a-GaZnO (Ga:Zn = 2:1), Ga atom (bonded to 4 O; 3.51 Å from the defect) at an O vacancy with one H 2.8 Å away (charge -1; as H on metal; the missing O was bonded to 2 Ga and 1 Zn; the metals nearest to the vacant site are Ga at 1.5 Å, Ga at 1.5 Å, Zn at 2.6 Å, Ga at 3.5 Å and Zn at 3.5 Å) by LAK on r2SCAN geometries (remark: such values missed their lab check; a learned potential made the glass; metals trap two of the electrons) => nuclear quadrupole coupling constant C_Q of ⁷¹Ga 9.1 MHz
amorphous In-Ga oxide (In:Ga = 1:5), Ga atom (bonded to 4 O; 3.60 Å from the defect) at an O vacancy (charge +2; the missing O was bonded to 1 In and 2 Ga; nearest metals Ga at 2.1 Å, Ga at 2.4 Å, In at 2.5 Å, Ga at 3.6 Å and Ga at 3.6 Å) by HSE06 on r2SCAN geometries (remark: such values missed their lab check; a learned potential made the glass; includes a lasting rearrangement of the glass) => nuclear quadrupole coupling constant C_Q of ⁷¹Ga -21.7 MHz
amorphous Ga2O3, Ga atom (bonded to 5 O; 3.23 Å from the defect) at an O vacancy with one H 3.0 Å away (charge -1; as H on metal; the missing O was bonded to 3 Ga; the metals nearest to the vacant site are Ga at 1.0 Å, Ga at 1.8 Å, Ga at 2.5 Å, Ga at 3.0 Å and Ga at 3.2 Å) by LAK on r2SCAN geometries (remark: such values missed their lab check; a learned potential made the glass; metals trap two of the electrons; includes a lasting rearrangement of the glass) => nuclear quadrupole coupling constant C_Q of ⁷¹Ga -12.9 MHz
amorphous Ga-Zn oxide (Ga:Zn = 5:1), Ga atom (bonded to 4 O; 3.07 Å from the defect) at an O vacancy (charge +2; the missing O was bonded to 3 Ga; nearest metals Ga at 2.0 Å, Ga at 2.2 Å, Ga at 2.2 Å, Ga at 3.1 Å and Ga at 3.6 Å) by HSE06 on r2SCAN geometries (remark: such values missed their lab check; a learned potential made the glass) => nuclear quadrupole coupling constant C_Q of ⁷¹Ga -24.9 MHz
amorphous In-Ga oxide (In:Ga = 1:2), Ga atom (bonded to 5 O at 1.87 to 2.03 Å), defect-free, quenched sample 7 by LAK on r2SCAN geometries (remark: such values missed their lab check; a learned potential made the glass) => nuclear quadrupole coupling constant C_Q of ⁷¹Ga 11.5 MHz